DFT results

DFT (PBEsol) run on AuCu3-type YSn3(111) surface (Pm-3m), thickness t = 5.4 Å finished: WF = 3.89 eV
SevenNet-l3i5 (machine-learned potential) run on Sc4CSe3 (Cmmm), neutral Sc vacancy (13-fold site), 32-atom cell, from the pure elements finished: ΔE_f = 2.78 eV
PET-OMat-S (machine-learned potential) run on Pd2Au6Al (C2/m) finished: lowest Γ-point phonon frequency excluding acoustic modes (imaginary reported as negative) = 32.90 cm-1
r2SCAN+rVV10 run on BaCo2F6(11-20) surface (P-31m), thickness t = 8.0 Å finished: EA = 3.60 eV
DFT (PBEsol) run on Fe5Co2Pt2Ni (P4mm) finished: elastic stiffness c13 = 187.2 GPa, elastic stiffness c33 = 292.3 GPa, elastic stiffness c44 = 131.3 GPa, maximum local spin moment = 2.878 Bohr magnetons, Poisson's ratio ν_H in the Hill approximation = 0.307, longitudinal sound velocity v_l (polycrystalline) = 5.461 km s⁻¹
DFT (PBEsol) run on MgAgZn2Se4 (I-42m), Au_Zn, 1 of 8 replaced finished: mean density of states in a window of roughly ±0.4 eV centred on E_F = 0.503 states/eV per atom
PET-OMAD-S+D3(BJ) (machine-learned potential) run on cubic calcium hexafluorozirconate (Fm-3m) finished: mean atomic volume = 19.0 Å3/atom
HSE03 run on Nb2Co7 (C2/m), (001) surface, 11.7 Å film finished: calculated VBM–CBM gap = 0.00 eV
GW (G0W0@PBE) run on scandium dioxide (ScO2) (C2/m), (010) slab, thickness t = 8.4 Å finished: calculated VBM–CBM gap = 4.77 eV
HSE06 hybrid DFT run on Nb3Mo3CoAl (R3) finished: mean density of states in a window of roughly ±0.4 eV centred on E_F = 0.592 states/eV per atom, spin polarization ratio near the Fermi energy = 11.92 %, maximum local spin moment = 2.258 Bohr magnetons
BLYP run on Sc2AlN (P63/mmc) finished: mean density of states in a window of roughly ±0.4 eV centred on E_F = 0.569 states/eV per atom
DFT (PBEsol) run on RbCrSe2(11-20) surface (P-3m1), thickness t = 5.7 Å finished: maximum local spin moment = 2.829 Bohr magnetons
AM05 run on Cs4In2SeCl9 (I4/mmm), dopant pair: middle finished: net spin magnetic moment per cell = 2 Bohr magnetons, maximum local spin moment = 0.471 Bohr magnetons
HSE06 hybrid DFT run on CsTiTe2(001) surface (C2/c), thickness t = 11.8 Å finished: average nearest-neighbor distance = 2.959 angstrom, geometric slab thickness excluding atomic radii = 10.60 angstrom, minimum distance between any two atoms = 2.525 angstrom
DFT-LDA run on WMoO4 (P-6m2), Ta substituting for W, under +2% of biaxial strain in the (0001) plane, 1 in 4 (remark: doubtful: it includes the strain energy of another functional's geometry) finished: substitution energy E_sub = -1.74 eV
vdW-DF2 run on Fe2Mo(10-10) surface (P63/mmc), thickness t = 12.0 Å finished: calculated VBM–CBM gap = 0.00 eV
HSE06 hybrid DFT run on D019 Ti3Sn(10-11) surface, thickness t = 6.9 Å (remark: doubtful: it includes the strain energy of another functional's geometry) finished: specific surface energy = 2.02 J/m^2
r2SCAN meta-GGA run on BaScAuS3(010) surface (P21/m), thickness t = 9.8 Å finished: EA = 3.74 eV
r2SCAN meta-GGA run on SrRh6Ge3Si (P-6m2), In substituting for Si, 1 in 6 finished: substitution energy E_sub = 2.71 eV
HSE06 hybrid DFT run on RbNa2SbO4(100) surface (I-42m), thickness t = 11.9 Å finished: specific surface energy = 0.47 J/m^2
DFT (PBEsol) run on RhNi5Cu6 (P2/m) finished: mean density of states in a window of roughly ±0.4 eV centred on E_F = 1.484 states/eV per atom, spin polarization ratio near the Fermi energy = -12.54 %, maximum local spin moment = 0.242 Bohr magnetons
PET-OMat-S (machine-learned potential) run on TiVO4 (C2/m), (001) surface, 6.2 Å film finished: specific surface energy = 0.63 J/m^2
HSE06 hybrid DFT run on SrPt2SnAs(010) surface (P21/m), thickness t = 8.9 Å finished: mean density of states in a window of roughly ±0.2 eV centred on E_F = 0.367 states/eV per atom
DFT (PBEsol) run on CsAlTe2 (C2/c) finished: calculated maximum gap around the Fermi energy = 1.980 eV, calculated ε(lowest unoccupied) − ε(highest occupied) = 1.980 eV